Simulation summary

compound	space group	case	method	average volume per atom [Å³/atom]
Hf3SnO8	Cmmm	-	PET-OMat-S (machine-learned potential)	11.0
Sn2GeSiO8	Cmm2	+1% isotropic strain within the (001) plane	PBE	10.8
CoNiAl2	P2_1	-	EAM (force field)	11.7
RuFe2Ni	P4/mmm	-	MACE-MPA-0 (machine-learned potential)	12.3
TiNbCo4	R-3m	-	MACE-MPA-0 (machine-learned potential)	12.6
SrCaZrTiO6	F-43m	-	PBE	13.1
InGaS2	P-3m1	+1.5% isotropic strain within the (0001) plane	PET-OMAD-S+D3(BJ) (machine-learned potential)	22.9
MoPt2Ni3Si6	P4mm	-	PBEsol	12.9
In2GaSbAs2	P3m1	-	PBEsol	28.7
Ti2CoCu	P4/mmm	+2% isotropic strain within the (100) plane	PBE	14.1
Fe3SO6	R3	-	SevenNet-0 (machine-learned potential)	13.1
TiWCN	R3m	at 6 GPa	r²SCAN	9.9
CdHg2S3	Cm	-1% isotropic strain within the (100) plane	Stillinger-Weber (force field)	24.7
BeHfP2	R3m	at 1 GPa	PBE	19.6
Suzuki-type Li6FeCl8	-	-	MACE-MPA-0 (machine-learned potential)	18.5
PtNiGeSi	Pmc2_1	-	PBE	14.7